Computed values

## gaseous WH3, name: tungsten trihydride
r2SCAN-D4//ωB97X-D3(BJ) results
remark: not checked against measurements; a ground state's spin is unsure
adiabatic IE with rearrangement upon ionization: 8.69 eV

## formation of the CoO⁺/Br⁻ ion pair in electron collisions with free CoOBr molecules
CCSD(T)//ωB97X-D3(BJ) results
remark: not checked against measurements
0 K thermochemical limit for the reaction: 8.87 eV

## Ge₂H₆ adsorbate on the (101) surface of α-cristobalite SiO₂ with a single silanol coverage of 4.9 per nm², coverage 0.61 per nm², intact
rev-vdW-DF2//r2SCAN+rVV10 results
remark: the same calculation in r2SCAN+rVV10 missed its lab check
E_ads (negative for stable adsorption): -0.31 eV

## aqueous cleavage of the Si-O bond of C8H24O4Si4 (SMILES C[Si]1(C)O[Si](C)(C)O[Si:1](C)(C)[O:2][Si](C)(C)O1, between its mapped atoms) by acid hydrolysis with H3O⁺, 3 further explicit waters, etchant at 1 mol/L, associative path
ωB97M-V/SMD//B3LYP-D4 results
remark: this method missed its lab check; the change with temperature is unreliable; probably too high, as the hydronium must stay beside the bond
ΔG‡ at 80 °C (maximum rise in G from the reactants or any prior minimum): 107.4 kJ mol⁻¹
lg(k/s⁻¹) per bond from Eyring theory at 80 °C and c(etchant) = 1 mol/L: -3.0
ΔG‡ at 160 °C (maximum rise in G from the reactants or any prior minimum): 124.4 kJ mol⁻¹
lg(k/s⁻¹) per bond from Eyring theory at 160 °C and c(etchant) = 1 mol/L: -2.1

## V_O near the HfO₂/Si(001) interface, 0.3 Å into the amorphous HfO2 from interface 1, the upper (001) face of Si against HfO2
TASK results
remark: one site in one model; one charge is only metastable; the defect moves or rebonds away from this site; a nearby site is lower; a lower structure may be missing; the same calculation in HSE06 missed its lab check
(+2/0) charge transition level above the Si VBM: -0.49 eV

## anatase-type TiO₂ with C occupying 1 of the Ti sites in 8 formula units, stress-free
HSE06 on r2SCAN+rVV10 geometries results
remark: the same calculation in r2SCAN+rVV10 missed its lab check; these methods wrongly put other TiO2 phases below rutile
relative energy (rutile = 0): 0.7 meV per formula unit

## gas-phase dissociative ionization e⁻ + InMe3(CO) → InMe2(CO) + CH3⁺ + 2 e⁻
CCSD(T)//ωB97X-D3(BJ) results
remark: not checked against measurements
0 K thermochemical limit for the reaction: 12.59 eV

## α-aluminium oxide [R3̄c], O-site As, charge 0, spin 1/2, about C2 symmetry, nucleus: O with 4 Al at 1.85 to 1.95 Å, 2.96 Å from the atom with the most spin, mean of 2 alike
r2SCAN on HSE06 geometries results
¹⁷O quadrupole coupling constant: -2.55 MHz
integrated spin magnetization in the atom's Voronoi volume: 0.017 electrons

## Al(acetylacetonate)I2/RhAl(110) (Al/Rh-terminated), acac: acetylacetonate
r2SCAN+rVV10//rev-vdW-DF2 results
remark: the same calculation in rev-vdW-DF2 missed its lab check on binding energies; an adsorbate has partly split; some starts fell apart, so it may be short-lived
adsorption Gibbs free energy ΔG_ads(T, p) at T = 200 °C and p = 10 Pa, harmonic approximation: -2.04 eV
adsorption Gibbs free energy ΔG_ads(T, p) at T = 300 °C and p = 10 Pa, harmonic approximation: -1.75 eV
adsorption Gibbs free energy ΔG_ads(T, p) at T = 400 °C and p = 10 Pa, harmonic approximation: -1.47 eV

## dimer-reconstructed Si(100)-(2×1) surface with each dimer atom capped by one Cl, etch step (*Si)GeCl3 + Cl(g) → *Si• + GeCl4(g) (Cl• breaking the last Ge-Si back bond, from the Ge side; once the site has reacted with 2 Cl2; Ge in place of the reacting Si atom), 1.18 nm² cell
transition-state theory on RPBE//r2SCAN+rVV10 results
remark: r2SCAN+rVV10 missed its lab check on barriers; a lower path may exist; includes the strain of a crowded layer; semilocal DFT tends to lower or remove radicals' barriers
log10 k (k in s⁻¹) at 25 °C, starting from the adsorbed state: 4.4

## solid Ga2(C11H24Te2)Cl6 (C11H24Te2 has SMILES CC(C)(C)[Te]CCC[Te]C(C)(C)C), molecular crystal, space group P-1, 2 formula units per primitive cell
rev-vdW-DF2 results
remark: this method missed its lab check on differences between like compounds; melting and decomposition are ignored; this method overstates metal-organics' vapor pressures, on average over tenfold; this functional's sublimation energies depend on the pseudopotentials
log10 VP (Pa, 25 °C): -14.8
log10 VP (Pa, 275 °C): 0.3
log10 VP (Pa, 325 °C): 1.8
log10 VP (Pa, 375 °C): 3.1
sublimation point at 1 Torr: 609 K

## zinc blende AlN with Zn on 8.33% of the cation sites and Ti on 8.33% of the cation sites, stress-free, one quasi-random Al40Zn4Ti4N48 cell
DFT (PBEsol) results
remark: not checked against measurements
energy relative to the wurtzite-type (B4) structure: 24.8 meV per formula unit